Simulation summary

- Si (#227), Sb dopant at an Si lattice site, 1/2⟨110⟩{001} Lomer edge dislocation,, Burgers vector 1/2⟨110⟩, line along ⟨110⟩, glide plane (001), core structure: 5/7 ring, one defect per 15.4 Å of line: HSE06 on r²SCAN geometries (remark: not checked against measurements; the crystal between the cell's cores is strongly sheared) ground-state charge of the core-segregated defect with EF at the middle of the band gap 1 e, most stable charge state in the bulk with the Fermi level at mid-gap 1 e, charge transition level ε(+1/0) at the dislocation core, relative to the bulk VBM 0.83 eV
- Pb interstitial in a-Si3N4, EF at midgap: DD-PBE0 on r²SCAN geometries (remark: not checked against measurements; a learned potential made the glass; no lower charge was tried; the guest binds to a flaw of the glass in some cells) energetically favored charge state 0.00 e
- Cu interstitial in a-Si2N2O, EF at midgap: r²SCAN+rVV10 on r²SCAN geometries (remark: not checked against measurements; a learned potential made the glass; the guest binds to a flaw of the glass in some cells) energetically favored charge state 1 e
- extra Na atom in porous organosilicate dielectric (SiCOH) with 2 CH3 : 3 Si, EF at midgap: r2SCAN (remark: not checked against measurements; the glass is a bond-switching model) energetically favored charge state 1 e